DFT results

reaction Mo(C2H5)Cp2Cl* → MoCp2Cl* + C2H5* on Mo(110) / optB88-vdW//rev-vdW-DF2 (remark: the same calculation in rev-vdW-DF2 missed its lab check; a lower path, on which other bonds change too, may exist) / barrier height from the adsorbed reactant to the transition state: 0.82 eV
the reaction CH2OH* → HCHO* + H* on Ru(10-15) / rev-vdW-DF2 (remark: this method missed its lab check) / barrier height from the adsorbed reactant to the transition state: 0.58 eV